Computed values

Compound  Theory  Remark  Theoretical Tauc-plot optical bandgap [eV]  Refractive index at 633 nm
amorphous Ge55Ti45 oxide  r²SCAN with HSE06's shift  a learned potential made the glass  4.303  1.945
amorphous SiO2–Y2O3 (90.1 mol% SiO2, 9.9 mol% Y2O3)  r²SCAN with HSE06's shift  a learned potential made the glass  6.720  1.563